DFT results

Formula & Case & Functional & Remark & Result \\
\hline
bare Cu(111) & surface Cu atom (bonded to 9 Cu, and to Cl and Al of the adsorbate; 0.1 Å above the adsorbate-free surface's top heavy atom; one of 2 alike) beside intact adsorbed AlMeCl2, coverage 1.14 per nm² & r2SCAN ΔSCF on r2SCAN+rVV10 geometries & its lab check passed, but had no case like this & binding energy of the Cu 2p3/2 photoemission line (zero at the Fermi level, calibrated using one measured line) 932.70 eV; Cu 2p3/2 CLS relative to the substrate component -0.10 eV; initial-state component of the Cu 2p3/2 binding energy shift with respect to the substrate line -0.11 eV; final-state contribution to the Cu 2p3/2 core-level shift relative to the substrate peak 0.01 eV \\
bare Cu2O(111) & surface Cu atom (bonded to O; 2.9 Å below the adsorbate-free surface's top heavy atom; one of 3 alike) beside reacted AlMe2(OiPr) (split into C4H10AlO (on Cu and O) and CH3 (on O)), coverage 0.81 per nm² & r2SCAN ΔSCF on r2SCAN+rVV10 geometries & its lab check passed, but had no case like this; another termination may be more stable; the surface is metastable, as it has a lower form; includes a rearrangement of the slab; its calibration, in a metal, may not carry over; other products may be lower; less sure for a transition metal in a compound & Cu 2p3/2 binding energy (referenced to the vacuum level of the adsorbate-free surface, calibrated to one measured line) 937.58 eV \\